DFT results

| Formula | Symmetry | Case | Theory | Remark | Result |
|---|---|---|---|---|---|
| PdF4 | I41md | Au_{Pd} center, sublattice concentration 1/8 | WC | doubtful: it includes the strain energy of another functional's geometry | ΔE_sub 1.76 eV |
| HfZr5TiN7 | Cm | - | vdW-DF3-opt1 | - | DOS within ~0.4 eV of EF 0.349 states/eV per atom |
| K2SnBr4 | C2/m | (100) slab, 6.2 Å slab | PBEsol | - | VBM depth below vacuum 4.94 eV |
| FeCuO | P4/nmm | nanosheet, layer number N = 1 | LDA | not the ground state; doubtful | work function 5.49 eV |
| Hf4NO | P-1 | Vac_{N}^{×} center, 36-atom supercell, elemental reference states | r²SCAN | - | formation enthalpy 3.76 eV |
| TaMo3S7Se | P3m1 | P_{S} center (site 3 of 7), sublattice concentration 1/28 | r²SCAN | doubtful: it includes the strain energy of another functional's geometry | ΔE_sub 2.20 eV |
| Co2NiAl3 | P4/mmm | - | EV93 | - | DOS within ~0.2 eV of EF 0.599 states/eV per atom |
| VMo2B2 | P4/mbm | (101) slab, 5.5 Å slab | r²SCAN | - | calculated VBM–CBM gap 0.00 eV |
| GaI2 | C2 | - | HSE06 | - | a-axis lattice constant 11.10 Å; c 7.266 Å |
| Cs2ThH2S4 | P-1 | - | MS1 | - | calculated largest energy gap near the Fermi level 3.159 eV; calculated HOMO-LUMO energy gap ΔEHL 3.159 eV |
| Sn2Ge5Si | Pm | As_{Sn} center (next to 2 Ge and 2 Si), 12.5% As substitution | r²SCAN+SOC | - | DOS within ~0.4 eV of EF 0.173 states/eV per atom |
| HfZr2Ti2N5 | Immm | (010) slab, 8.9 Å slab | WC | - | calculated VBM–CBM gap 0.00 eV |
| W3Si4 | I4/mmm | - | PBEsol | - | E_form -0.39 eV per atom |
| MgCd2S3 | P3m1 | Vac_{Cd}^{×} center (site 1 of 2), supercell of 24 atoms | r²SCAN | - | net μ_spin per cell 1.997 μ_B; max. atomic spin moment ms 0.382 μ_B |
| Ba2MgAl2As4 | C2/m | - | revM11 | - | calculated largest energy gap near the Fermi level 5.231 eV; calculated HOMO-LUMO energy gap ΔEHL 5.231 eV |
| RhPt2Bi4 | C2/m | Bi_{Rh}^{×} center, supercell of 28 atoms | r²SCAN | - | DOS within ~0.4 eV of EF 0.471 states/eV per atom |